formula & system & functional & remark & O 1s BE shift (initial state only) vs. mean O BE of the defect-free film [eV] \\
\hline
a-InGaZnO$_{4}$ obtained at a quenching rate of 3 K ps⁻¹ & O atom (neighbours Ga at 1.81 Å (which has 4 O), Ga at 1.84 Å (4 O), Zn at 1.92 Å (4 O)), quenched structure 4, no defects & r2SCAN & not checked against measurements; a learned potential made the glass & -0.18 \\